DFT results

[GGA-PBEsol] Cs2TeSeO8 (I-4m2) (remark: doubtful: the cell and its end members may not have kept one structure): energy of mixing from CsSeO4 and CsTeO4 in the I41/amd structure = 0.740 meV/atom